Calculated properties

formula; symmetry; theory; stiffness matrix element C44 [GPa]
Ga2AlPAs2; I-4m2; PET-OMat-S (machine-learned potential); 52.07
CoNiCu2Al6; P3m1; EAM (force field); 18.87